DFT results

PBEsol on rescaled r²SCAN geometries run on titanium(IV) carbide (#225), F at a vacancy trap on the C sublattice, F coordinated by 6 Ti (remark: not checked against measurements) finished: vacancy trapping energy of interstitial fluorine neglecting zero-point energy (positive when trapping is favorable) = 3.28 eV, energy released when the vacancy captures an interstitial F atom (positive if exothermic, with r²SCAN zero-point correction) = 3.29 eV
r²SCAN+rVV10 on rescaled r²SCAN geometries run on tungsten hemicarbide (#162), F at a vacancy trap on the W sublattice, F with 3 W and 1 C neighbors (remark: not checked against measurements) finished: vacancy trapping energy of interstitial fluorine neglecting zero-point energy (positive when trapping is favorable) = 1.98 eV, energy released when the vacancy captures an interstitial F atom (positive if exothermic, with r²SCAN zero-point correction) = 1.95 eV
r²SCAN+rVV10 on rescaled r²SCAN geometries run on Ta4N5 (#87), F at a vacancy trap on the Ta sublattice, F with 2 Ta and 3 N neighbors (remark: not checked against measurements) finished: vacancy trapping energy of interstitial fluorine neglecting zero-point energy (positive when trapping is favorable) = 0.98 eV, energy released when the vacancy captures an interstitial F atom (positive if exothermic, with r²SCAN zero-point correction) = 0.97 eV